Calculated properties

| Crystal | Symmetry | Case | Method | Remark | Result | experimental value |
|---|---|---|---|---|---|---|
| W3Ge2Si4 | C2/m | (0 1 0)-oriented surface, 6.9 Å film | r²SCAN | - | E_vac − E_F 4.34 eV | - |
| PtTe2 | P-3m1 | Se substituting for Te, 1 in 18 | MACE-MPA-0 (machine-learned potential) | doubtful: it includes the strain energy of another functional's geometry | substitutional energy 0.18 eV | - |
| MoWSi4 | Cmme | - | GGA-PBEsol | - | electronic DOS in a window of about ±0.4 eV centered on the Fermi energy 0.120 states/eV per atom; shear modulus (VRH average) 195.3 GPa; VRH Young's modulus 455.1 GPa; isotropic Poisson ratio (VRH) 0.165; longitudinal wave velocity of the polycrystalline aggregate 7.735 km/s; aggregate shear-wave velocity V_S 4.898 km/s | - |
| SnWO5 | Pmc21 | - | GGA-PBEsol | doubtful | hole effective mass m_h* harmonically averaged over directions 2.490 m₀ | - |
| Ir2MoZrSi2 | Pmn21 | (1 0 0)-oriented surface, 3.8 Å film | LDA | - | electronic DOS in a window of about ±0.2 eV centered on the Fermi energy 0.822 states/eV per atom | - |
| BiPb2Sr2As2Cl3 | Cm | - | PET-MAD-S 1.6 (machine-learned potential) | - | enthalpy of formation -1.25 eV per atom | - |
| TiZr4C5 | C2/m | - | GGA-PBE | doubtful | electronic DOS in a window of about ±0.4 eV centered on the Fermi energy 0.148 states/eV per atom | - |
| B1 ZnO | - | - | LAK | - | calculated width of the largest electronic gap close to E_F 1.811 eV; calculated gap between the highest occupied and lowest unoccupied levels 1.811 eV | ZnO (P63mc): band gap = 3.25 eV (direct) |
| Pt2NaSe3 | P63mc | neutral point defect V_Se (site 1 of 2), 24-atom cell, from the pure elements | PET-OMat-S (machine-learned potential) | - | defect formation energy 2.40 eV | - |
| Al2ScLaO6 | Imm2 | neutral point defect V_La, 40-atom cell, from the pure elements | PET-OMat-S (machine-learned potential) | - | defect formation energy 12.09 eV | - |
| HfZr3O8 | P-42m | - | r²SCAN | - | unit-cell parameter a 5.081 Å; lattice parameter c 5.212 Å | - |
| TiRuO4 | P-421m | - | r²SCAN | - | enthalpy of formation -2.23 eV per atom | - |
| rock-salt MgSe | - | point defect Sb_Se, 1 in 16 | r²SCAN | - | unit-cell parameter a 5.500 Å; mean distance between the dopant and its 6 nearest neighbours 2.835 Å; change in cell volume per atom 2.007 % | - |
| Cu2Co | I4/mmm | - | SevenNet-l3i5 (machine-learned potential) | - | frequency of the lowest Γ-point optical mode (negative values denote imaginary frequencies) 151.6 cm-1 | - |
| SnGeTe2 | Cm | (0 1 0)-oriented surface, 8.5 Å film | HSE06@PBE | - | ionization energy 4.58 eV | - |
| KRb3Ni2O4 | Amm2 | - | GGA-PBE | - | average distance from K to its 5 nearest neighbors 2.950 Å | - |
| HfNF | P-1 | (0 0 1)-oriented surface, 5.3 Å film | PET-MAD-S 1.6 (machine-learned potential) | - | E_surf 1.34 J m-2 | - |
| Sn2Ag2Li2Sb3As | Fmm2 | - | PBE+D3 | - | average volume per atom 26.5 Å³/atom | - |
| Mo3CrC2N2 | P-3m1 | (11-20)-oriented surface, 4.2 Å film | GGA-PBEsol | - | E_vac − E_F 4.17 eV | - |
| Zn2CdS2Se | P3m1 | (11-20)-oriented surface, 5.9 Å film | HSE06@PBE | - | ionization energy 6.58 eV | - |
| AlGa2In2As3P2 | Cm | - | SevenNet-l3i5 (machine-learned potential) | - | enthalpy of formation -0.35 eV per atom | - |
| GaInSe2 | R3m | point defect Sb_Se (next to 3 In), 12.5% Sb | r²SCAN+D3(BJ) | - | calculated width of the largest electronic gap close to E_F 0.528 eV; calculated gap between the highest occupied and lowest unoccupied levels 0.000 eV | - |
| PtCoGeSi | P21 | - | MACE-MPA-0 (machine-learned potential) | - | average volume per atom 14.0 Å³/atom | - |
| ZrHf2C3 | C2/m | - | r²SCAN | - | calculated band gap 0.00 eV | - |